Simulation summary

At the HSE level, Al_Zr-N_O in monoclinic ZrO2 (charge +1, spin 1/2, on the O site with 3 Zr at a mean 2.09 Å, about C1 symmetry, nucleus: Zr with 7 O at 2.01 to 2.36 Å, 3.28 Å from the atom with the most spin) (remark: this charge is never the stable one) shows a quadrupolar coupling constant of ⁹¹Zr of 34.8 MHz, an asymmetry parameter η of 0.53, a ∫(ρ↑ − ρ↓) dV over the atom's Voronoi cell of 0.009 electrons, a s-orbital spin population in the atom's PAW sphere of 0.001 electrons, an integrated p spin density inside the atomic PAW sphere of 0.001 electrons and a Nd↑ − Nd↓ in the atom's PAW sphere of 0.005 electrons.